First-principles data

NbAl3 (I4/mmm, no. 139), interstitial S, at 1 bar S2, assuming no compound formation by r2SCAN+rVV10 on rescaled r2SCAN geometries (remark: not checked against measurements) → log10 of the equilibrium concentration of dissolved S in atoms per host atom at 100 °C -47.8, log10 of the equilibrium concentration of dissolved S in atoms per host atom at 400 °C -28.8, log10 of the equilibrium concentration of dissolved S in atoms per host atom at 800 °C -20.0
Ru (P6_3/mmc, no. 194), S bound to a monovacancy, vacancies in thermal equilibrium, H2S and H2 partial pressures of 1 bar each, neglecting compound formation by RPBE on rescaled r2SCAN geometries (remark: not checked against measurements) → log10 of the equilibrium concentration of dissolved S in atoms per host atom at 100 °C -30.5, log10 of the equilibrium concentration of dissolved S in atoms per host atom at 400 °C -17.4, log10 of the equilibrium concentration of dissolved S in atoms per host atom at 800 °C -11.2
TiSi (Pnma, no. 62), interstitial S, at 1 bar S2, assuming no compound formation by RPBE on rescaled r2SCAN geometries (remark: not checked against measurements) → log10 of the equilibrium concentration of dissolved S in atoms per host atom at 100 °C -38.8, log10 of the equilibrium concentration of dissolved S in atoms per host atom at 400 °C -23.9, log10 of the equilibrium concentration of dissolved S in atoms per host atom at 800 °C -17.0
TaSi2 (P6_222, no. 180), interstitial S, S pushes one Si aside and takes its lattice position, S2 atmosphere at 1 bar, barring compound formation by RPBE on rescaled r2SCAN geometries (remark: not checked against measurements) → log10 of the equilibrium concentration of dissolved S in atoms per host atom at 100 °C -68.4, log10 of the equilibrium concentration of dissolved S in atoms per host atom at 400 °C -40.0, log10 of the equilibrium concentration of dissolved S in atoms per host atom at 800 °C -26.8